Q: What does PBEsol+DMFT give for Zn substituting for Cu in LaCuO3 (R-3c) (1 in 8)?
A: The max. long-lived d moment (PM state) is 0.177 μB and the instantaneous d-shell moment (maximum over sites) is 0.939 μB.

Q: What does rVV10 give for an ultrathin sheet of Sn2Te2Se (R-3m) (layer number N = 1) (remark: doubtful: the k-mesh, or the interpolation on it, may be too coarse)?
A: The average DOS within approximately ±0.2 eV of the Fermi level is 0.586 states/eV per atom.

Q: What does hybrid DFT (HSE06) give for Ni10PbSiAs2 (I4/mmm)?
A: The mean atomic volume is 12.3 Å³/atom.

Q: What does DFT (r2SCAN) give for Hf2NiP (P2_1/m)?
A: The average DOS within approximately ±0.4 eV of the Fermi level is 0.569 states/eV per atom.

Task: estimate the r2SCAN+SOC result for Al2AsSb (R-3m).
Answer: average DOS within approximately ±0.4 eV of the Fermi level 0.322 states/eV per atom

Task: estimate the OFR2 result for the neutral Te vacancy (site 3 of 3) in W2Mo2S5Te3 (P3m1) (48-atom supercell, elemental reference states) (remark: doubtful: it includes the strain energy of another functional's geometry).
Answer: E_f 1.90 eV

Q: What does r2SCAN+D3(BJ) give for the (100) surface of MgSO4 (I-4) (10.4 Å film) (remark: doubtful: it includes the strain energy of another functional's geometry)?
A: The surface energy γ is 0.53 J m-2.

Q: What does DFT (LDA) give for a (10-10)-oriented surface of Zr6ZnSb2 (P-62m) (19.8 Å thin film)?
A: The average DOS within approximately ±0.2 eV of the Fermi level is 0.863 states/eV per atom.